First-principles data

According to r²SCAN+rVV10//rev-vdW-DF2, the H-elimination step cyclo[CH₂CH₂CH₂CH₂CH₂CH₂]* → cyclo[CH₂CH₂CH₂CH₂CH₂CH]* + H* on a RuAl(110) slab with Al/Ru termination (remark: the same calculation in rev-vdW-DF2 missed its lab check; the slab's lower magnetic state isn't used) has an activation barrier from the adsorbed reactant of 0.68 eV and an energy of the transition state relative to the gas-phase reactant of -0.17 eV.

At the optB88-vdW//rev-vdW-DF2 level, the reaction N2H4* → 2 NH2* on Ir(111) precovered with 2.9 PF3 per nm² (1.03 nm² cell) (remark: the same calculation in rev-vdW-DF2 missed its lab check on clean surfaces' barriers; the barrier may be too low, as DFT didn't follow the whole path) shows an activation barrier from the adsorbed reactant of 0.28 eV, a reverse activation barrier from the separately adsorbed products of 1.28 eV and an energy of the transition state less that on the clean surface, both relative to the gas of -0.04 eV.

At the RPBE//rev-vdW-DF2 level, the HCl(a) → Cl(a) + H(a) dissociation step on the Si/Ti-terminated Ti₅Si₃(0001) facet (remark: the program warned about an electronic state; the saddle is mainly another motion than the bond's breaking) shows an activation barrier from the adsorbed reactant of 0.01 eV and an energy of the transition state relative to the gas-phase reactant of -0.08 eV.

At the optB88-vdW//rev-vdW-DF2 level, the reaction SiCl₂OCH₃* → SiClOCH₃* + Cl* on Si-terminated ZrSi₂(021) (axes c < a < b) (remark: the same calculation in rev-vdW-DF2 missed its lab check) shows an activation barrier from the adsorbed reactant of 0.89 eV.

According to RPBE//rev-vdW-DF2, the reaction SiCH3* → CH3* + Si* on Si-terminated HfSi(210) (axes b < c < a) has an activation barrier from the adsorbed reactant of 0.76 eV.

At the optB88-vdW//rev-vdW-DF2 level, the reaction Ir(CO)2* → Ir(CO)* + CO* on Si-terminated IrSi(011) (axes b < a < c) precovered with 15.3 Si per nm² (supercell area of 1.57 nm²) (remark: the same calculation in rev-vdW-DF2 missed its lab check on clean surfaces' barriers; the surface itself rearranges; the layer rearranges into a lower form than its reference; an adsorbed state may be short-lived; the barrier may be too high, as the path starts above the reactants' lowest state; the layer is metastable) shows an activation barrier from the adsorbed reactant of 1.03 eV and a reverse activation barrier from the separately adsorbed products of 0.89 eV.

According to r²SCAN+rVV10//rev-vdW-DF2, the reaction CH3CH2I* → C2H5* + I* on Ru(0001) precovered with 2.9 PF3 per nm² (1.02 nm² cell) (remark: the same calculation in rev-vdW-DF2 missed its lab check on clean surfaces' barriers) has an activation barrier from the adsorbed reactant of 0.40 eV, a reverse activation barrier from the separately adsorbed products of 2.16 eV and an energy of the transition state less that on the clean surface, both relative to the gas of 0.19 eV.

According to r²SCAN+rVV10//rev-vdW-DF2, the surface reaction SiF₂I₂_ads → SiF₂I_ads + I_ads on CoSi₂(110), Co/Si termination (remark: the same calculation in rev-vdW-DF2 missed its lab check) has an activation barrier from the adsorbed reactant of 0.20 eV and an energy of the transition state relative to the gas-phase reactant of -0.69 eV.

At the RPBE//rev-vdW-DF2 level, the elementary step CH₃N(CH)CH₂* + * → CH₃NCH₂* + CH* on Al-terminated NiAl(100) shows an activation barrier from the adsorbed reactant of 1.06 eV.

According to optB88-vdW//rev-vdW-DF2, CH₃OH* dissociation to CH₂OH* + H* on F/Rh(111) with 11.9 F atoms/nm² (supercell area of 1.01 nm²) (remark: the same calculation in rev-vdW-DF2 missed its lab check on clean surfaces' barriers; the barrier may be too high, as the path starts above the reactants' lowest state; only an estimate, as no saddle converged) has an activation barrier from the adsorbed reactant of 1.65 eV.

According to r²SCAN+rVV10//rev-vdW-DF2, the reaction Cu(P(CH3)3)(acac)* → Cu(CH3C(O)CHC(CH2)O)(P(CH3)3)* + H* on Al-terminated θ-CuAl2(001) precovered with 5.5 C2H5 per nm² (1.83 nm² cell, acac: acetylacetonate) (remark: the same calculation in rev-vdW-DF2 missed its lab check on clean surfaces' barriers; the surface itself rearranges; an adsorbed state may be short-lived; it may split as it lands; the layer rearranges into a higher form than its reference, and a lower one may exist) has an activation barrier from the adsorbed reactant of 1.03 eV.

At the rev-vdW-DF2 level, the reaction Si2Cl6* → 2 SiCl3* on Si-terminated C54-TiSi2(111) precovered with 8.8 Si per nm² (1.36 nm² cell) (remark: this method missed its lab check on clean surfaces' barriers; DFT didn't follow the whole path) shows an activation barrier from the adsorbed reactant of 1.04 eV, a reverse activation barrier from the separately adsorbed products of 2.10 eV and an energy of the transition state relative to the gas-phase reactant of 0.49 eV.

According to r²SCAN+rVV10//rev-vdW-DF2, the reaction Si(CH3)2(N(CH3)2)* → Si(CH3)(N(CH3)2)* + CH3* on W(110) (remark: the same calculation in rev-vdW-DF2 missed its lab check) has an activation barrier from the adsorbed reactant of 0.58 eV.

According to rev-vdW-DF2, the reaction Ta(cyclo[CCHCHCHCH])(CO)4* → Ta(CO)4* + cyclo[CCHCHCHCH]* on N-terminated ε-TaN(10-11) (remark: this method missed its lab check; an adsorbate's ring lies on the surface, and has nearly left its metal) has an activation barrier from the adsorbed reactant of 0.43 eV.

According to rev-vdW-DF2, ring-opening reaction of cyclo[CH(O)CHCHCHCH]* to adsorbed CHCHCHCHCHO over Pt(111) (remark: this method missed its lab check) has an activation barrier from the adsorbed reactant of 0.86 eV.

According to r²SCAN+rVV10//rev-vdW-DF2, the reaction hfac* → CF3C(O)CC(CF3)O* + H* on Al/Cu-terminated η2-CuAl(001) (axes b < c < a) (hfac: hexafluoroacetylacetonate) (remark: the same calculation in rev-vdW-DF2 missed its lab check; a much lower path may exist) has an activation barrier from the adsorbed reactant of 1.81 eV.

According to optB88-vdW//rev-vdW-DF2, the reaction OH* → H* + O* on Ru/Si-terminated CsCl-type RuSi(110) precovered with 12.3 Si per nm² (supercell area of 0.97 nm²) (remark: the same calculation in rev-vdW-DF2 missed its lab check on clean surfaces' barriers) has an activation barrier from the adsorbed reactant of 0.68 eV, a reverse activation barrier from the separately adsorbed products of 1.96 eV and an energy of the transition state less that on the clean surface, both relative to the gas of -1.02 eV.

At the r²SCAN+rVV10//rev-vdW-DF2 level, the elementary step SiH₄* → SiH₃* + H* on NbSi₂(101̄2) (Si termination) with CH₃ pre-adsorbed at 7.8 per nm² (supercell area of 1.53 nm²) (remark: the same calculation in rev-vdW-DF2 missed its lab check on clean surfaces' barriers; the surface itself rearranges; the layer rearranges into a higher form than its reference, and a lower one may exist; may include a further rebuilding of the surface) shows an activation barrier from the adsorbed reactant of 0.04 eV, a reverse activation barrier from the separately adsorbed products of 0.73 eV and an energy of the transition state less that on the clean surface, both relative to the gas of 0.63 eV.

According to rev-vdW-DF2, Al(C₂H₅)₂F(a) → Al(C₂H₅)₂(a) + F(a) on the Al-terminated (101̄1) face of Ni₂Al₃ (remark: this method missed its lab check) has an activation barrier from the adsorbed reactant of 0.55 eV and an energy of the transition state relative to the gas-phase reactant of -1.34 eV.

According to rev-vdW-DF2, the reaction Si2H6* → SiH3SiH2* + H* on Si-terminated TaSi2(10-12) precovered with 15.7 F per nm² (1.53 nm² cell) (remark: this method missed its lab check on clean surfaces' barriers; the surface itself rearranges; the layer rearranges into a lower form than its reference; it may split as it lands; the layer has a lower arrangement that the search missed; counts from the reactant's rearranged layer; the search may have missed a lower arrangement of the layer; may include a further rebuilding of the surface) has an activation barrier from the adsorbed reactant of 0.82 eV.

At the rev-vdW-DF2 level, the reaction Al(N(CH3)2)2Br* → Al(N(CH3)2)Br* + N(CH3)2* on Al-terminated D023-ZrAl3(110) (remark: this method missed its lab check) shows an activation barrier from the adsorbed reactant of 0.67 eV and an energy of the transition state relative to the gas-phase reactant of -2.37 eV.

At the optB88-vdW//rev-vdW-DF2 level, the reaction Ni(CH2CHCH2)(Cp)* → Ni(CH2CHCH)(Cp)* + H* on Ni-terminated δ-Ni2Si(100) (axes b < a < c) precovered with 2.9 N(CH3)2 per nm² (1.05 nm² cell) (remark: the same calculation in rev-vdW-DF2 missed its lab check on clean surfaces' barriers; the layer rearranges into a higher form than its reference, and a lower one may exist; an adsorbate's ring lies on the surface, and has nearly left its metal; the surface itself rearranges) shows an activation barrier from the adsorbed reactant of 0.72 eV.

At the r²SCAN+rVV10//rev-vdW-DF2 level, H₂O₂* dissociation to OOH* + H* on Cl/Mo(110) with 8.9 Cl atoms/nm² (supercell area of 1.12 nm²) (remark: the same calculation in rev-vdW-DF2 missed its lab check on clean surfaces' barriers; an adsorbed state may be short-lived; only a state on top of the layer, and a chemisorbed one may have been missed; only an estimate, as no saddle converged; a reactant or product has no intact minimum) shows an activation barrier from the adsorbed reactant of 0.93 eV.

According to rev-vdW-DF2, the elementary step CHNH₂* + * → NH₂* + CH* on Si-terminated Mo₅Si₃(110) (remark: this method missed its lab check) has an activation barrier from the adsorbed reactant of 0.78 eV.

At the optB88-vdW//rev-vdW-DF2 level, the bond-scission step SiCl₃OCH(CH₂N(CH₃)₂)(CH₃)* -> SiCl₂OCH(CH₂N(CH₃)₂)(CH₃)* + Cl* on Ni/Si-terminated NiSi(010) in the b < a < c axis setting (remark: the same calculation in rev-vdW-DF2 missed its lab check; the surface itself rearranges; it probably has a faster way to split; DFT didn't follow the whole path) shows an activation barrier from the adsorbed reactant of 0.73 eV and an energy of the transition state relative to the gas-phase reactant of -0.73 eV.

According to rev-vdW-DF2, the MoF₆* → MoF₅* + F* step on Si-terminated t-MoSi₂(112) at a N(CH₃)₂ precoverage of 3.2 nm⁻² (supercell area of 1.24 nm²) (remark: this method missed its lab check on clean surfaces' barriers; the saddle is mainly another motion than the bond's breaking) has an activation barrier from the adsorbed reactant of 0.49 eV.